Computed values

Zn-Si co-doped wurtzite Al0.67Sc0.33N with 2.08% Zn and 2.08% Si on the cation sites, stress-free, one quasi-random Al30Sc16SiZnN48 cell, uniform polarization reversal through the layered hexagonal structure / HSE06 on r2SCAN+rVV10 geometries / calculated band gap (at the transition state) 2.99 eV